Simulation summary

amorphous HfO2 film on a monolayer of MoS2, S vacancy (charge -2; spin moment 2 μB; 1.5 Å into the monolayer MoS2 from the interface; nearest its centre are Mo at 2.3 Å, Mo at 2.4 Å and Mo at 2.5 Å) in a stack; PBEsol on HSE06+D3(BJ) geometries (remark: atoms' shifts narrowly missed their lab check; one small model of the interface); defect-induced initial-state Mo 3d CLS of a single atom at 2.3 Å from the centre of the defect -1.26 eV; defect-induced initial-state Mo 3d CLS of a single atom at 2.4 Å from the centre of the defect -1.22 eV; defect-induced initial-state Mo 3d CLS of a single atom at 2.5 Å from the centre of the defect -1.24 eV; mean initial-state S 2p core-electron binding energy shift (ΔCEBE) induced by the defect on 2 atoms lying 3.0 Å from its centre -0.69 eV; initial-state S 2p core-level shift (CLS) in binding energy due to the defect for a single atom at 3.1 Å from its centre (lower in value of 2 inequivalent sites there) -1.00 eV; defect-induced S 2p core-level binding energy shift (initial-state approximation, mean of 2 atoms at 3.1 Å from the defect centre, higher-valued of 2 groups there) -0.68 eV